DFT results

a-SiO2 with 4.1 OH/nm², reaction O-H* + O-Fe(C5H5)* → (O)2Fe* + CpH (later ligand exchange; following O-H* + FeCp2 → O-Fe(C5H5)* + CpH; the grafted Fe is bonded to one O and one OH of the surface), 1.45 nm² cell; ωB97M-V//r2SCAN+rVV10 (remark: not checked against measurements; may be largely strain; one patch of a glass that a learned potential made; the path was followed in a higher electronic state); energy required to desorb the gaseous product: 1.27 eV